Within rVV10, InSb (space group Cmcm) is found to have a DOS near EF (about ±0.4 eV) of 0.413 states/eV per atom.

Mn_Cu in SrCuP (space group P63/mmc) (substituted fraction x = 1/8) was studied in GGA-PBEsol, where its DOS near EF (about ±0.4 eV) equals 0.261 states/eV per atom, its spin polarisation in the vicinity of the Fermi level equals -23.29 %, its cell spin magnetic moment equals 3.916 μ_B and its maximum site-projected spin moment equals 3.249 μ_B.

Within GGA-PBE, Ga_Ge in ordered Sn0.875Ge0.125 (space group P-43m) (substituted fraction x = 1/4) (remark: doubtful) is found to have a DOS near EF (about ±0.4 eV) of 0.150 states/eV per atom.

Within LDA+SOC, N_O in tetragonal SnO (25% N doping) is found to have a DOS near EF (about ±0.4 eV) of 0.194 states/eV per atom.